Task: estimate the r²SCAN result for HgZn4S2Te3 (#160) ((0001)-plane biaxial strain: -1%).
Answer: lattice strain Δd/d_0 of the (0001) planes 0.642 %